When MgTa2(P2O7)3 [P21/c] is calculated with r²SCAN, the ΔHf is -2.6 eV per atom. When TaVCrRu [P4mm] is calculated with r²SCAN, the ΔHf is -0.2 eV per atom. We ran r²SCAN on TiAgZn [P4/nmm] and found that its ΔHf is -0.1 eV per atom. We ran r²SCAN on Sc2RuPdGa4 [Amm2] and found that its ΔHf is -0.7 eV per atom. We ran r²SCAN on ordered Ba0.5Ca0.5Au5 [Pmmm] and found that its ΔHf is -0.5 eV per atom. When Mn2NiGaN [P4/mmm] is calculated with r²SCAN, the ΔHf is -0.4 eV per atom. When Na3WO4F [Pnma] is calculated with r²SCAN, the ΔHf is -2.5 eV per atom. We ran r2SCAN+rVV10 on K2MgI2Br2 [C2/m] and found that its ΔHf is -1.6 eV per atom. When BaMg5Cu2 [Immm] is calculated with r²SCAN, the ΔHf is -0.1 eV per atom. We ran r²SCAN on Ti3Si [Cmcm] and found that its ΔHf is -0.5 eV per atom. When MnWF6 [R-3] is calculated with r2SCAN+U, the ΔHf is -2.8 eV per atom. When GdZn3N3 [P6_3/mmc] is calculated with r²SCAN, the ΔHf is -0.6 eV per atom. We ran r²SCAN on ErPtZn [Pnma] and found that its ΔHf is -1.1 eV per atom. When NaMgUBr6 [P-31c] is calculated with r2SCAN+U, the ΔHf is -1.8 eV per atom. When Ca2Zn7F18 [P-1] is calculated with r²SCAN, the ΔHf is -2.9 eV per atom. We ran r²SCAN on CaPdF5 [C2/c] and found that its ΔHf is -2.6 eV per atom. We ran r²SCAN on RbPbVO5 [C2/c] and found that its ΔHf is -1.9 eV per atom. We ran r²SCAN on ScGaF6 [Fm-3m] and found that its ΔHf is -3.6 eV per atom. When ScCu4Zn2Al [R-3m] is calculated with r²SCAN, the ΔHf is -0.2 eV per atom. We ran r2SCAN+rVV10 on CaAl2Br8 [C2/m] and found that its ΔHf is -1.5 eV per atom. When Sr3ThS7 [Imm2] is calculated with r2SCAN+rVV10, the ΔHf is -2.0 eV per atom. When SrLa2Mn6Ge6 [I4/mmm] is calculated with r²SCAN, the ΔHf is -0.6 eV per atom. When ScMn2Al10 [Cmcm] is calculated with r²SCAN, the ΔHf is -0.3 eV per atom. We ran r²SCAN on NiGa4Al [I4/mcm] and found that its ΔHf is -0.2 eV per atom. We ran r²SCAN on MgZr2Au3 [P4/mmm] and found that its ΔHf is -0.6 eV per atom. We ran r²SCAN on VPd5Cu2 [I4/mmm] and found that its ΔHf is -0.2 eV per atom. We ran r²SCAN on Mg3Ag7In2 [I4/mmm] and found that its ΔHf is -0.1 eV per atom. We ran r²SCAN on MgFeRhPt [F-43m] and found that its ΔHf is -0.5 eV per atom. We ran r²SCAN on La4In2S [C2/m] and found that its ΔHf is -1.0 eV per atom. We ran r²SCAN on MgAlO(AsO4) [C2/c] and found that its ΔHf is -2.4 eV per atom. When Cs4HTeBr [I4mm] is calculated with r2SCAN+rVV10, the ΔHf is -1.2 eV per atom. We ran r2SCAN+rVV10 on C8H12S2 [Cmce] and found that its ΔHf is 0.0 eV per atom.